{"compound": "otherwise hydrogen-covered AlN(0001) surface", "system": "reaction OH* + H* → O* + H2(g) (elimination from an adsorbed fragment; the group's H leaves with the other site's H, and its O atom bonds to that site) at two neighbouring top atoms (Al-OH and Al-H), H coverage of 3/4 monolayer, surface supercell of 1.00 nm²", "method": "r²SCAN+rVV10", "remark": "not checked against measurements; the surface rearranged as it relaxed", "energy needed to release the adsorbed product into the gas phase [eV]": 0.17}
{"compound": "β-Si3N4(0001) terminated with 6.0 NH2/nm² and 6.0 NH/nm²", "system": "etch step (*N)2(*NH)SiF + HF(g) + HF(g) → (*N)(*NH)SiF2 + *NH + HF(g) (HF breaking the Si-N back bond (to *N), with a second HF as the proton's relay), 1.50 nm² slab cell", "method": "r²SCAN+rVV10", "remark": "not checked against measurements; a better way to the gas may need less", "energy of the desorbed gaseous product relative to its adsorbed state [eV]": 0.36}
{"compound": "α-quartz SiO2(10-10) with 7.6 × 10¹⁴ vicinal silanols cm⁻²", "system": "etch step (*O)3Si(OH) + H2O(g) + H2O(g) → (*O)2Si(OH)2 + *OH + H2O(g) (H2O breaking the Si-O back bond, with a second H2O as the proton's relay), A_cell = 1.31 nm²", "method": "HSE06-D3(BJ)//r²SCAN+rVV10", "remark": "not checked against measurements; a better way to the gas may need less", "energy required to desorb the volatile reaction product [eV]": 0.72}
{"compound": "(01-12) InF3", "system": "ligand transfer F* + BBr3 → Br* + BFBr2, which hands Br to a top In atom (originally bonded to 6 F), 1.17 nm² slab cell", "method": "HSE06-D3(BJ)//r²SCAN+rVV10", "remark": "not checked against measurements; includes a rearrangement after desorption", "energy of the desorbed gaseous product relative to its adsorbed state [eV]": 0.07}
{"compound": "Si(100)-(2×1), with one Cl on each dimer atom", "system": "etch step (*Si)SiCl3 + Br(g) → *Si• + SiBrCl3(g) (Br• breaking the last Si-Si back bond; once the site has reacted with 2 Cl2), 1.18 nm² cell", "method": "HSE06-D3(BJ)//r²SCAN+rVV10", "remark": "not checked against measurements; includes the strain of a crowded layer; its electronic state is in doubt", "energy of the desorbed gaseous product relative to its adsorbed state [eV]": 0.41}
{"compound": "clean GaSb(110) surface", "system": "etch step *SbH2 + *SbH → *Sb + SbH3(g) (SbH3 forming from SbH2 and a neighbouring SbH; once the site has reacted with 3 HBr), A_cell = 1.58 nm²", "method": "HSE06-D3(BJ)//r²SCAN+rVV10", "remark": "not checked against measurements; a better way to the gas may need less; includes a rearrangement after desorption; other bonds change too", "energy required to desorb the volatile reaction product [eV]": 1.07}